Calculated properties

m-HfO2, complex of carbon at the oxygen position and scandium at the hafnium position, q = +2, 3-coordinate O site, point group C1
functional: PBEsol at r2SCAN's lattice
smallest bond length r(C–O) at the defect centre: 1.367 Å

pristine p(2×2)-reconstructed Si(100) with buckled dimers, C atom (bonded to O and 2 C, and to Si of the surface) of intact adsorbed hexafluoroacetylacetone (enol), surface coverage 0.85 nm⁻²
functional: r2SCAN+rVV10
C-O bond distance: 1.44 Å
shortest C–C bond: 1.50 Å
d_max(C–C): 1.52 Å
length of the C-Si bond to the substrate: 1.95 Å
z − z(top heavy atom of the adsorbate-free surface): 1.6 Å

(0001) face of ruthenium with 25% of its hcp hollows filled by oxygen in a 2×2 superstructure, C atom (in C5CrO5; bonded to O and Cr; one of 3 alike) of reacted Cr(CO)6 (split into C5CrO5 (on Ru) and CO (on Ru)), surface coverage 0.99 nm⁻²
functional: r2SCAN+rVV10
remark: other products may be lower
C-O bond distance: 1.14 Å
C-Cr bond distance: 1.90 Å
z − z(top heavy atom of the adsorbate-free surface): 2.2 Å

dehydrated a-SiO2 (strained, exposed Si sites, 1.4 free OH nm⁻²), C atom (bonded to O and 2 C; one of 2 alike) of intact adsorbed acetylacetone (enol), surface coverage 0.69 nm⁻²
functional: r2SCAN+rVV10
remark: one small patch, and a learned potential made the glass; the surface is metastable, as it has a lower form; at best metastable, as a reacted form is lower
C-O bond distance: 1.30 Å
shortest C–C bond: 1.39 Å
d_max(C–C): 1.48 Å
z − z(top heavy atom of the adsorbate-free surface): 0.4 Å

clean Cu(111) surface, C atom (bonded to O and W; one of 4 alike) of intact adsorbed W(CO)6, surface coverage 1.14 nm⁻²
functional: r2SCAN+rVV10
remark: at best metastable, as a reacted form is lower
C-O bond distance: 1.14 Å
C-W bond distance: 2.06 Å
z − z(top heavy atom of the adsorbate-free surface): 2.9 Å

clean β-Ga2O3(010) surface, C atom (in C5HF6O2; bonded to O and 2 C) of reacted hexafluoroacetylacetone (enol) (split into C5HF6O2 (on Ga and O) and H (on O)), surface coverage 0.73 nm⁻²
functional: r2SCAN+rVV10
remark: the surface is metastable, as it has a lower form; other products may be lower
C-O bond distance: 1.22 Å
shortest C–C bond: 1.43 Å
d_max(C–C): 1.57 Å
z − z(top heavy atom of the adsorbate-free surface): 2.2 Å

p(2×2)-O/Ir(111) (0.25 ML, fcc hollow), C atom (in CO; bonded to O, and to Ir of the surface) of reacted CoCp(CO)2 (split into C6H5CoO (on Ir) and CO (on Ir)), surface coverage 0.98 nm⁻²
functional: r2SCAN+rVV10
remark: other products may be lower
C-O bond distance: 1.15 Å
length of the C-Ir bond to the substrate: 1.83 Å
z − z(top heavy atom of the adsorbate-free surface): 0.8 Å

(0001) surface of β-Si3N4 with NH2 and NH coverages of 6.0 and 6.0 nm⁻², C atom (in C8H10O2Ru; bonded to O and Ru; one of 2 alike) of the adsorbed product of the step Ru(dmbd)(CO)3 → Ru(dmbd)(CO)2* + CO (dmbd = 2,3-dimethylbutadiene), surface coverage 0.67 nm⁻²
functional: r2SCAN+rVV10
remark: the product may have lower forms
C-O bond distance: 1.16 Å
C-Ru bond distance: 1.87 Å
z − z(top heavy atom of the adsorbate-free surface): 2.1 Å

pristine RuAl (110) facet, C atom (bonded to O and W; one of 3 alike) of intact adsorbed W(CO)6, surface coverage 1.00 nm⁻²
functional: r2SCAN+rVV10
remark: at best metastable, as a reacted form is lower
C-O bond distance: 1.14 Å
C-W bond distance: 2.02 Å
z − z(top heavy atom of the adsorbate-free surface): 3.9 Å

Al2O3(0001) (α phase, clean surface), C atom (bonded to O and 2 C) of intact adsorbed hexafluoroacetylacetone (enol), surface coverage 0.73 nm⁻²
functional: r2SCAN+rVV10
remark: at best metastable, as a reacted form is lower; a bond of the surface opens
C-O bond distance: 1.33 Å
shortest C–C bond: 1.34 Å
d_max(C–C): 1.50 Å
z − z(top heavy atom of the adsorbate-free surface): 2.9 Å

p(2×1)-O/Mo(110) (0.5 ML, threefold hollow), C atom (bonded to O and Ru, and to 3 Mo of the surface) of intact adsorbed tricarbonyl(1,3-cyclohexadiene)ruthenium, surface coverage 0.89 nm⁻²
functional: r2SCAN+rVV10
remark: at best metastable, as a reacted form is lower
C-O bond distance: 1.32 Å
C-Ru bond distance: 1.96 Å
shortest C–Mo bond length to the surface: 2.24 Å
largest C(adsorbate)–Mo(surface) bond distance: 2.34 Å
z − z(top heavy atom of the adsorbate-free surface): 0.4 Å